Simulation summary

Mo$_{3}$Al (Pm$\bar{3}$n, no. 223), Mg$_{Al}$
functional: r²SCAN
relaxation volume in a 216-site supercell: 2.2 Å³
nearest defect atom–Mo distance: 2.79 angstrom
Q$_{Bader}$(Mg), defect atom: 1.55 e

dissociative electron attachment to gas-phase ZrHF yielding ZrH⁻ + F
functional: B2GP-PLYP-D3(BJ)//ωB97X-D3(BJ)
remark: not checked against measurements; spin-contaminated
0 K thermochemical limit for the reaction: 6.13 eV

*CF$_{4}$ → *CF$_{3}$ + *F over Rh(111)
functional: rev-vdW-DF2
remark: this method missed its lab check
E$_{TS}$ − E$_{IS}$, with the adsorbed reactant as initial state: 2.05 eV
transition-state energy referenced to the vapor-phase reactant: 1.89 eV

rock-salt GaN doped with 4.17 at.% Nd (cation basis), fully relaxed Ga$_{46}$Nd$_{2}$N$_{48}$ supercell, one special quasi-random structure
functional: r2SCAN+rVV10
volume/cation: 19.39 Å³

α-cristobalite SiO$_{2}$(101) surface with 4.9 single silanol groups per nm², C atom (in a molecule with no bond to the surface; bonded to N and 2 C; C-N 1.37 Å, C-C 1.40 to 1.41 Å) of intact adsorbed benzotriazole, surface coverage 0.61 nm⁻²
functional: PBEsol ΔSCF on r2SCAN+rVV10 geometries
remark: not checked against measurements
core-level C 1s binding-energy shift (relative to C bonded to N and 2 C in gaseous benzotriazole, 1.38, 1.40 and 1.41 Å from its heavy neighbours): 0.14 eV

H adsorbed on the Ru(0001) surface with 2.5 preadsorbed EtCp ligands per nm², in-plane cell area 1.59 nm²
functional: RPBE//rev-vdW-DF2
remark: the same calculation in rev-vdW-DF2 missed its lab check on clean surfaces; the clean surface's cell may differ in width
change in adsorption energy relative to the clean surface (positive = weaker binding): 0.15 eV

(210) RuAl surface (Pm$\bar{3}$m, no. 221), unreconstructed, vicinal to (110), second most stable step-edge termination (PBEsol, mid-range chemical potentials), lowest-coordinated atom 8-fold Ru, deficit of 0.5 Al atoms per period relative to bulk plus terraces
functional: RPBE on rescaled PBEsol geometries
remark: not checked against measurements
γ$_{surf}$ (chemical potentials midway between the pure elements' limits): 2.86 J/m^2

fluorite-type PtGa$_{2}$
functional: r²SCAN
remark: not checked against measurements
Pt s-state weight in the summed PDOS at E$_{F}$: 2 %
Pt p contribution to the projected density of states at the Fermi level: 4 %
Pt d-state weight in the summed PDOS at E$_{F}$: 22 %
Ga s-state weight in the summed PDOS at E$_{F}$: 11 %
Ga p contribution to the projected density of states at the Fermi level: 61 %
Ga d-state weight in the summed PDOS at E$_{F}$: 1 %

beta-Si$_{3}$N$_{4}$, Zr$_{Si}$, charge -1, spin 1/2, about Cs symmetry, nucleus: Zr with 5 N at 2.02 to 2.70 Å, part of the defect and with the most spin
functional: HSE06
remark: hardly checked against measurements for such a metal; the orbital term is left out, and may be large; the isotropic part lacks core polarization
b(⁹¹Zr) (axial hf coupling, A∥ = a + 2b): -18.5 MHz

outward diffusion of H at the Si-terminated tetragonal WSi2(112) surface, 1.2 H atoms/nm², from its most stable site up to 2.15 Å deep to that on the surface
functional: BEEF-vdW on rescaled rev-vdW-DF2 geometries
remark: not checked against measurements
zero-point-exclusive overall barrier height: 0.55 eV

gaseous SiH2(OSiMe3), name: dihydrido(trimethylsiloxo)silicon
functional: binary-encounter-Bethe (BEB) theory on Hartree-Fock orbitals with an ωB97M-V threshold
remark: not checked against measurements
electron-impact total ionization cross section (TICS) at 8 eV: 0.0394 Å²
electron-impact total ionization cross section (TICS) at 10 eV: 0.373 Å²
electron-impact total ionization cross section (TICS) at 12 eV: 0.730 Å²
electron-impact total ionization cross section (TICS) at 15 eV: 1.97 Å²
electron-impact total ionization cross section (TICS) at 20 eV: 5.77 Å²
electron-impact total ionization cross section (TICS) at 30 eV: 11.3 Å²

theta-Al$_{2}$O$_{3}$, H$_{i}$, charge 0, spin 1/2, about Cs symmetry, nucleus: O with 3 Al at 1.76 to 1.83 Å, 2.46 Å from the atom with the most spin
functional: r2SCAN on HSE06 geometries
remark: this charge is never the stable one
¹⁷O quadrupolar coupling constant C$_{Q}$: 3.45 MHz
Voronoi spin population of the atom: 0.042 electrons

gaseous HfHF2, name: difluorohydridohafnium
functional: ωB97M-V//ωB97X-D3(BJ)
remark: not checked against measurements
vertical ionization potential: 8.11 eV
adiabatic ionization energy (AIE): 7.66 eV
EA (vertical): 0.84 eV
adiabatic electron affinity (EA_a): 0.86 eV
vertical detachment energy (VDE) of the anion: 0.93 eV

an O vacancy with added H near the interface of amorphous SiO2 on amorphous InGaZnO4 (model 2), 1.7 Å into the amorphous SiO2 from interface 1
functional: HSE06
remark: one site in one model; one charge is only metastable; the passivant doesn't stay bonded at the defect; includes a wider rearrangement of the stack; an unsure charge correction; this method missed its lab check
thermodynamic charge-state transition energy (+3/+2) measured from the valence band top of amorphous InGaZnO$_{4}$: 2.87 eV

elementary step SiF$_{2}$I* → SiFI* + F* on the Ni-terminated (100) surface of δ-Ni$_{2}$Si (axes b < a < c)
functional: r2SCAN+rVV10//rev-vdW-DF2
remark: the same calculation in rev-vdW-DF2 missed its lab check; a bond is so stretched that an adsorbate may be little more than its pieces
E$_{TS}$ − E$_{IS}$, with the adsorbed reactant as initial state: 1.38 eV

melt-quenched amorphous InGaZnO$_{4}$ (quench rate 3 K/ps), O atom (neighbours Ga at 1.87 Å (which has 4 O), Ga at 1.88 Å (5 O), Zn at 1.99 Å (4 O); 2.63 Å from the defect) at interstitial H (charge 0; as H on metal; nearest metals Zn at 1.8 Å, Zn at 1.9 Å, Ga at 2.5 Å, Zn at 2.8 Å and Ga at 3.2 Å)
functional: LAK on r2SCAN geometries
remark: a learned potential made the glass; the structure isn't a minimum in HSE06; this form is never the stable one in HSE06
isotropic hyperfine interaction constant of the ¹⁷O nucleus: -25.4 MHz
¹⁷O hyperfine coupling A$_{xx}$ (smallest-magnitude principal value): -14.4 MHz
intermediate-magnitude principal component of the oxygen-17 hyperfine interaction: -14.6 MHz
largest-magnitude ¹⁷O A-tensor principal component: -47.1 MHz

hydrogen interstitial in a-Ga$_{2}$O$_{3}$, avg. over sites
functional: r²SCAN
remark: a learned potential made the glass; not checked against measurements; some of its traps are shallow in r2SCAN, and may ionise in a larger cell
ΔE(hydride → OH beside 2 trapped e⁻, q = -1): -0.13 eV

Cu$_{2}$O(100) surface bearing 5.6 bridging OH groups per nm², representing the native oxide of copper, HfCl4 adsorbed on a full inhibitor layer of ethanol (bound by EtOH + OH* → C2H5O* + H2O; 5.6 per nm²), A = 1.43 nm² per cell
functional: transition-state theory on HSE06-D3(BJ)//r2SCAN+rVV10
remark: not checked against measurements; with estimated vibrations
lg(k$_{des}$/s⁻¹), molecular desorption, T = 150 °C: 12.4

monoclinic HfO2 (P21/c), C on O's site next to C on O's site, charge -2, on the O site with 4 Hf at 2.14 to 2.25 Å and the O site with 3 Hf at 2.04 to 2.14 Å, atom: Hf with 5 O at 2.03 to 2.48 Å and 2 C at 2.11 to 2.17 Å, 2.1 Å from the defect
functional: r2SCAN ΔSCF
remark: such values missed their lab check, which had only other elements; the frozen core may make Hf's shifts 10 to 20% too large
Hf 4f binding energy shift with respect to the pristine bulk: -2.05 eV
Hf 4f initial-state CLS vs. defect-free bulk: -1.62 eV
final-state contribution to the Hf 4f core-level shift relative to the perfect crystal: -0.43 eV

amorphous In-Ga-Zn oxide (In:Ga:Zn = 5:1:6), Zn atom (bonded to 4 O; to 5 O without the defect; 2.61 Å from the defect) at an O vacancy (charge 0; the missing O was bonded to 2 In and 2 Zn; nearest metals In at 1.4 Å, Zn at 2.2 Å, Zn at 2.6 Å, Zn at 2.6 Å and In at 2.7 Å)
functional: LAK on r2SCAN geometries
remark: such values missed their lab check; a learned potential made the glass
⁶⁷Zn quadrupole coupling constant (C_Q): 36.3 MHz

oxygen vacancy near the a-Al$_{2}$O$_{3}$/a-SiO$_{2}$ interface, 2-coordinated site (all Si) in amorphous SiO$_{2}$, 5.9 Å away from interface 2
functional: r²SCAN
remark: one site in one model; a metastable level in HSE06; not converged with the cell's size; the same calculation in HSE06 missed its lab check
thermodynamic charge-state transition energy (+2/+1) measured from the valence band top of amorphous Al$_{2}$O$_{3}$: 1.98 eV

heavily P-doped Si$_{3}$Ge (P-4m2, doping level 1.5×10²¹ cm⁻³, 4.17% of Si replaced), ordered alloy, periodic array of neutral dopants, site beside 4 Si, at the undoped r2SCAN lattice, site symmetry -42m, no spin-orbit coupling
functional: r²SCAN
remark: the same calculation in HSE06 missed its lab check; another form is close in energy, and other methods may prefer it; the sampled k-points may miss some valleys
optical effective mass m*$_{opt}$ of the dopant-free host with as many extra electrons and a uniform neutralizing background: 0.461 m₀
unscreened Drude plasma energy with the dopants replaced by jellium at the same free-electron density: 2.12 eV

gas-phase DEA channel NiCl(OH) + e⁻ → NiCl⁻ + OH
functional: B2GP-PLYP-D3(BJ)//ωB97X-D3(BJ)
remark: not checked against measurements; a ground state's spin is unsure
0 K thermochemical limit for the reaction: 2.56 eV

Mo(CH2CHCH2)(CO)2* dissociation into Mo(CO)2* and CH2CHCH2* on Mo(110)
functional: rev-vdW-DF2
remark: the barrier may be too low, as DFT didn't follow the whole path
d(Mo–C) at the transition state for the bond being cleaved: 3.71 angstrom
abs(ν$_{imag}$) at the TS, rigid slab: 93 cm^-1
net QTAIM charge on the adsorbate in the transition state: -2.77 e
zero-point energy contribution to the forward activation barrier: -0.03 eV

AlN(10$\bar{1}$0) with each surface Al terminated by one F and each surface N by one H, etch step *AlF + HCl(g) → *AlF-Cl + H (on 1 N) (HCl splitting its H-Cl bond), simulation cell of 0.93 nm²
functional: r2SCAN+rVV10
Al-Cl distance at the transition state (a bond that the reaction forms): 2.37 Å
scissile Cl–H bond length in the transition structure: 1.45 angstrom
lower bound on the imaginary frequency of the transition state: 650 cm^-1

delta-YH$_{2}$ (Fm$\bar{3}$m, no. 225), structure optimized with r2SCAN
functional: r2SCAN + Boltzmann transport with a constant mean free path
remark: not checked against measurements
three-axis average of the transverse orbital MR at a field-mean free path product of 100 T nm: 0.063 %
three-axis average of the transverse orbital MR at a field-mean free path product of 1000 T nm: 5.4 %
orbital magnetoresistance with field parallel to current (average of three axes, B times mean free path = 100 T nm): 0.057 %
orbital magnetoresistance with field parallel to current (average of three axes, B times mean free path = 1000 T nm): 4.7 %

unsupported (001) nanosheet comprising 12 cationic layers of orthorhombic Pca21-ZrO$_{2}$, c-axis polarization, per 27 Å² cell: 1 extra OH⁻ on the positive side, 1 extra H⁺ on the negative side
functional: r2SCAN+rVV10
remark: not checked against measurements
interlayer relaxation between cation layers 1 and 2 relative to the bulk (numbered from the positive polar surface): -3.9 %
interlayer relaxation between cation layers 2 and 3 relative to the bulk (numbered from the positive polar surface): -0.6 %
interlayer relaxation between cation layers 3 and 4 relative to the bulk (numbered from the positive polar surface): -0.5 %
interlayer relaxation between cation layers 4 and 5 relative to the bulk (numbered from the positive polar surface): -0.1 %
interlayer relaxation between cation layers 5 and 6 relative to the bulk (numbered from the positive polar surface): -0.1 %
interlayer relaxation between cation layers 6 and 7 relative to the bulk (numbered from the positive polar surface): -0.1 %

amorphous GaZnO_x (Ga/Zn = 1/1), Ga atom (bonded to 4 O at 1.83 to 1.88 Å), defect-free, melt-quenched sample 2
functional: LAK on r2SCAN geometries
remark: such values missed their lab check; a learned potential made the glass
⁷¹Ga quadrupolar coupling constant C_Q: 13.7 MHz

O vacancy in a stack of monoclinic HfO$_{2}$(010) sandwiched between Pt(111) electrodes, site in the monoclinic-phase HfO$_{2}$ film with 3 Hf bonds, 4.5 Å from the electrode's outermost plane at interface 2, 9.4×10¹³ cm⁻²
functional: LAK
remark: one site in one model; includes a wider rearrangement of the stack; run without spin; only its sign was checked against measurements
electron barrier shift (positive for an increase in effective work function): -0.39 eV

second transition state in the aqueous cleavage of the Si-Si bond of Si(SiH3)(OH)F-SiH3 (a cluster model of silicon) by F⁻, 3 further explicit waters, etchant at 1 mol/L, associative path; at this point: Si-Si breaks
functional: ωB97M-V/SMD//B3LYP-D4
Si(central)–Si(leaving) Wiberg index: 0.21
IAO partial charge of the central Si: 1.55 e
IAO partial charge of the leaving silicon atom: -0.25 e

4H-SiC, W$_{i}$, 4H phase, neutral defect, orientational average
functional: HSE06 (partly with r2SCAN force constants) + T-matrix and Boltzmann transport
remark: the same calculation in r2SCAN missed its lab check; from a small supercell, whose images affect the defect strongly
defect concentration for a 10% reduction in lattice thermal conductivity at 300 K: 7.2e+17 per cm³
defect concentration for a 50% reduction in lattice thermal conductivity at 300 K: 1.5e+19 per cm³

a single W adatom at a close-packed step of Cu(100)
functional: r2SCAN+rVV10
remark: the adatom is metastable, as it's lower once it enters or rearranges the surface; functionals disagree on its spin
adsorption energy difference between the foot of the step and the terrace (step minus terrace, negative if the step is favored): -0.766 eV